Calculated properties

Task: estimate the DFT-r2SCAN result for the (100) CaFe2O4-type BaGd₂O₄ surface.
Answer: E_surf 0.93 J/m²

Q: What does r2SCAN+rVV10 give for the (011) surface of Ca5P3 (Pnma)?
A: The E_surf is 0.83 J/m².

Task: estimate the DFT-r2SCAN result for the (101̄) LiLa₃HfTiO₉ surface (P2₁/c).
Answer: E_surf 1.25 J/m²

Task: estimate the DFT-r2SCAN result for the (001) surface of Zr4V3CrAs4 (Pmmm).
Answer: E_surf 1.66 J/m²